Computed values

HSE06 ΔSCF on r2SCAN+rVV10 geometries gives a surface N atom (bonded to 4 Ga; 0.8 Å below the surface's top heavy atom; N-Ga 1.91 to 1.96 Å; one of 3 alike) of GaN(0001), with H on three in four of the top Ga atoms (remark: its lab check passed, but had no case like this; the slab has an unscreened polarization field; the slab's own field lowers the top's lines by roughly 0.2 eV against the substrate's) a N 1s binding energy shift relative to the substrate peak of -0.41 eV.
PBEsol ΔSCF on r2SCAN+rVV10 geometries gives an N atom (in C6H23HfN6Ti; bonded to 2 H, Hf and Ti) of the adsorbed product of the step Hf-N-H* + Ti(NMe2)4 → Hf-N-Ti(NMe2)3* + HNMe2 (earlier: HfCl4 binds at N-H and loses Cl as HCl, then NH3 replaces the grafted group's Cl with NH2, releasing HCl (three times)) on β-Si3N4(0001) with 6.0 NH2 and 6.0 NH per nm² (coverage 0.67 per nm²) (remark: not checked against measurements; the product may have lower forms) a N 1s CLS relative to N coordinated to 3 H in an isolated NH3 molecule of -4.40 eV.
PBEsol ΔSCF on r2SCAN+rVV10 geometries predicts that an N atom (in a molecule with no bond to the surface; bonded to 2 C; accepting an H bond from O) of intact adsorbed pyridine on (101) face of alpha-cristobalite SiO2 with 2.4 O-bound trimethylsilyl groups and 2.4 OH groups per square nanometre (0.61 nm⁻² coverage) (remark: not checked against measurements; one of several forms of this termination) has a core-level N 1s binding-energy shift (relative to N bonded to 2 C in gaseous pyridine) of -0.13 eV.
HSE06 ΔSCF on r2SCAN+rVV10 geometries gives an N atom (bonded to 2 C and Zr, and to Ga of the surface) of intact adsorbed Zr(NMe2)4 on bare a-InGaZnO4 (0.86 nm⁻² coverage) (remark: not checked against measurements; one small patch, and a learned potential made the glass; partly dissociated, with a bond stretched by over 18%) a core-level shift (CLS) of N 1s relative to N with 2 C and one Zr as bonded neighbours in the isolated Zr(NMe2)4 molecule of 1.25 eV.
r2SCAN ΔSCF on r2SCAN+rVV10 geometries predicts that an N atom (bonded to 2 C and Si, and to Al of the surface) of intact adsorbed SiMe3(NMe2) on bare AlN(10-10) (coverage 1.08 per nm²) (remark: not checked against measurements; at best metastable, as a reacted form is lower) has a N 1s binding energy shift vs. N bound to 2 C and Si in gas-phase DMATMS of 1.06 eV, a N 1s core-level shift in the initial-state approximation, referenced to N bonded to 2 C and Si in gaseous Me3SiNMe2 of 2.52 eV and a final-state contribution to the N 1s core-level shift relative to N bonded to 2 C and Si in gas-phase SiMe3(NMe2) of -1.46 eV.
r2SCAN ΔSCF predicts that a B_N center in BN (boron nitride) in No. 216 (charge +2, atom: N with 4 B at 1.49 to 1.64 Å, 2.5 Å from the defect) (remark: such values missed their lab check; less sure, as charge may have moved towards the hole) has an EB(N 1s) − EB(N 1s, perfect crystal) of 1.49 eV and a final-state relaxation contribution to the N 1s BE shift from the perfect-lattice value of -0.35 eV.
HSE06 ΔSCF on r2SCAN+rVV10 geometries predicts that an N atom (bonded to 2 C, and to Hf of the surface) of intact adsorbed pyridine on amorphous HfO2 with 6.7 OH per nm² (coverage 0.84 per nm²) (remark: not checked against measurements; one small patch, and a learned potential made the glass) has a core-level N 1s binding-energy shift (relative to N bonded to 2 C in gaseous pyridine) of -0.26 eV.
RPBE ΔSCF on r2SCAN+rVV10 geometries gives an N atom (bonded to 3 F, and to Ti of the surface) of intact adsorbed NF3 on clean TiN(100) (0.86 nm⁻² coverage) (remark: not checked against measurements; at best metastable, as a reacted form is lower) a ΔBE(N 1s) vs. N bonded to 3 F in gas-phase NF3, after adding the work function Φ of the adsorbate-free surface of -6.52 eV.